| Crystal | System | Theory | Remark | Result |
|---|---|---|---|---|
| amorphous InZnO_x (In/Zn = 2/1) | O atom (neighbours In at 2.10 Å (which has 5 O), In at 2.11 Å (5 O), In at 2.14 Å (5 O); 2.44 Å from the defect) at an O vacancy holding two H (charge 0; as two H on metals; the missing O was bonded to 4 In; nearest metals In at 2.1 Å, In at 2.3 Å, In at 2.4 Å, In at 2.8 Å and Zn at 3.7 Å) | LAK on r2SCAN geometries | such values missed their lab check; a learned potential made the glass | quadrupole coupling C_Q of ¹⁷O 4.48 MHz; field-gradient asymmetry η 0.56 |
| a-In–Ga–Zn–O with cation ratio In:Ga:Zn = 3:1:1 | O atom (bonded to 2 In and 1 Zn; 2.44 Å from the defect) at interstitial H (charge -1; as a hydroxyl; nearest metals In at 2.4 Å, In at 2.7 Å, In at 2.7 Å, In at 3.0 Å and Ga at 3.2 Å) | HSE06 on r2SCAN geometries | such values missed their lab check; a learned potential made the glass; the structure isn't a minimum in HSE06; it may ionize in a larger cell; metals trap two of the electrons, and in HSE06 such forms are almost never as stable as charge +1; the sign means little, as η is near 1 | quadrupole coupling C_Q of ¹⁷O -5.36 MHz |
| amorphous In-Ga-Zn oxide (In:Ga:Zn = 1:3:2) | O atom (bonded to 1 Ga and 2 Zn; to 1 In, 1 Ga and 2 Zn without the defect; 1.90 Å from the defect) at an O vacancy with one H 3.9 Å away (charge -1; as H on metal; the missing O was bonded to 2 Ga and 1 Zn; the metals nearest to the vacant site are Zn at 1.2 Å, Ga at 1.8 Å, Ga at 2.2 Å, Zn at 3.1 Å and Zn at 3.6 Å) | LAK on r2SCAN geometries | such values missed their lab check; a learned potential made the glass; metals trap two of the electrons, and in HSE06 such forms are almost never as stable as charge +1; includes a lasting rearrangement of the glass | quadrupole coupling C_Q of ¹⁷O 4.25 MHz |
| amorphous GaZnO_x (Ga/Zn = 1/5) | O atom (bonded to 2 Ga and 1 Zn at 1.83 to 1.96 Å), defect-free, melt-quenched sample 4 | HSE06 on r2SCAN geometries | such values missed their lab check; a learned potential made the glass | quadrupole coupling C_Q of ¹⁷O 5.15 MHz |